Calculated properties

Formula	Symmetry	System	Functional	Result
Ge4Te3SSe4	P1, triclinic	-	rev-vdW-DF2	formation energy per atom -0.1 eV per atom
TlO3Cl	R3m, rhombohedral	Cl_Tl (q = 0) defect, supercell size: 35 atoms	MN15-L	calculated max. energy gap near E_F 4.412 eV; calculated HOMO-LUMO gap 0.000 eV
SrMg6Ge2	P4/mmm	Bi substituting for Ge, 1 in 8	GGA-PBEsol	density of states within about 0.4 eV of the Fermi energy 0.360 states/eV per atom
Sr3Cu4Al2	C2/m, monoclinic	Y_Sr defect (15-fold site), substituted fraction x = 1/9	HSE06	substitutional energy -0.4 eV
CsCl-type cobalt monosilicide	-	-	GGA-PBEsol	density of states within about 0.4 eV of the Fermi energy 0.690 states/eV per atom; degree of spin polarisation around E_F -36.47 %; maximum site-projected spin moment 0.502 Bohr magnetons
Ge4S6TeSe	-	ultrathin sheet	PET-OMat-S (machine-learned potential)	formation energy per atom -0.2 eV per atom
AgInSbS4	Imma, orthorhombic	-	BEEF-vdW	volume 24 Å³/atom
Sr4Te3	R-3m, rhombohedral	-	GGA-PBEsol	elastic constant C44 15.22 GPa; isotropic Poisson ratio (VRH) 0.275; v_L (polycrystal) 3.253 km s⁻¹; transverse wave speed c_T in a polycrystalline solid 1.812 km s⁻¹; θ_D from elastic constants 176.4 K
Pt5Cu2Ga(100) surface	Pbam, orthorhombic	film 5.4 angstroms in thickness	HISS	calculated E_gap 0.0 eV
Nb4Pt	Fmmm, orthorhombic	Pt_Nb (q = 0) defect (next to 10 Nb and 4 Pt), supercell size: 35 atoms	r²SCAN	density of states within about 0.4 eV of the Fermi energy 0.930 states/eV per atom
TiTaMo2(110) surface	P4mm, tetragonal	film 8.9 angstroms in thickness	r²SCAN	work function 4.6 eV
MgCdHg4Zn2Te8	Cm, monoclinic	-	r²SCAN	mean bond length at the Cd site for 4-fold coordination 2.827 angstrom; mean bond length at the Mg site for 4-fold coordination 2.784 angstrom
Ga6Al2P5As3	Pm, monoclinic	-	r²SCAN	a-axis lattice constant 6.761 angstrom; lattice parameter b 3.904 angstrom; lattice constant c 12.86 angstrom
Pd2Te3	R-3m, rhombohedral	-	r²SCAN	a-axis lattice constant 4.013 angstrom; lattice constant c 25.33 angstrom
InSn2Se4	I-42d	(110) surface, 10.4 Å film	MS-B86bl	density of states within about 0.2 eV of the Fermi energy 0.395 states/eV per atom
BaVAs2O8	C2/m, monoclinic	-	vdW-DF2	maximum site-projected spin moment 0.928 Bohr magnetons